Calculated properties

zinc-blende GaP [F-43m], Pt on Ga's site, charge +1, spin 1, about Cs symmetry, nucleus: P with 4 Ga at 2.36 Å, 5.95 Å from the atom with the most spin, mean of 2 alike
functional: HSE06 hybrid DFT
remark: the ground state is unsure; the isotropic part lacks core polarization
³¹P isotropic hyperfine interaction a_iso: 22.6 MHz
axial hyperfine parameter b of phosphorus-31 (with A∥ = a + 2b): 5.07 MHz